Calculated properties

1. Cu2SiTe3 (space group Cmc2_1, No. 36): r²SCAN (remark: doubtful) εs 13.7
2. In2Au2Sn (space group P-3m1, No. 164): r²SCAN (remark: doubtful) density of states within about 0.2 eV of the Fermi energy 0.359 states/eV per atom
3. ZnBiI (space group Cmcm, No. 63): r²SCAN+D3(BJ) volume per atom 35.8 Å3/atom
4. platinum(II) bromide (space group P2_1/c, No. 14): r²SCAN ⟨ε∞⟩ 5.872, mean long-wavelength refractive index 2.423
5. Zr2NiS4 (space group Cm): HSE volume per atom 19.3 Å3/atom
6. ZrPdNiSn (space group F-43m): r²SCAN+rVV10 heat of formation -0.62 eV atom⁻¹
7. ZrHfSe2Te2 (space group P2/m, No. 10), on the lattice of ZrTiSe2Te2: vdW-DF3-opt2 density of states within about 0.2 eV of the Fermi energy 0.234 states/eV per atom
8. YNiIn (space group P-62m, No. 189): r²SCAN density ρ 7.258 g/cm^3, mean nearest-neighbour distance 2.787 Å, cell parameter a 7.431 Å, cell parameter along the c axis 3.766 Å, average first-shell bond length around the Ni site 2.836 Å; vs observed: a = 7.486, c = 3.784 Å (Fe2P type)
9. Ir5Ni (space group P4/mmm, No. 123): r²SCAN volume per atom 13.6 Å3/atom
10. BaAgP (space group I4_1md, No. 109): DFT-LDA (remark: doubtful: it includes the strain energy of another functional's geometry) heat of formation -0.75 eV atom⁻¹
11. AgTaPt2 (space group Pmm2): EAM (force field) bulk modulus 113 GPa
12. MgZr2Al (space group P4/mmm): DFT-LDA volume per atom 19.7 Å3/atom
13. WCr2O8 (space group P-3m1, No. 164): rVV10 bulk modulus 44 GPa
14. LuAs2P (space group Pm, No. 6): PET-OMat-S (machine-learned potential) modulus of rigidity (Hill average) 47.56 GPa, aggregate Young's modulus Y (VRH) 116.5 GPa, ν (Hill average) 0.225, speed of sound (longitudinal, polycrystalline) 4.296 km s⁻¹, transverse elastic wave velocity in the polycrystal 2.559 km s⁻¹, Debye temperature derived from elastic moduli 309.0 K
15. KLi5Bi2 (space group P3m1, No. 156): HSE lowest optical phonon frequency at Γ (imaginary shown as negative) 30.50 cm-1
16. Sr4Sb2O (space group I4mm, No. 107), +1.2% biaxial strain in the (001) plane: GGA-PBEsol (remark: doubtful) ⟨ε∞⟩ 8.698, mean long-wavelength refractive index 2.949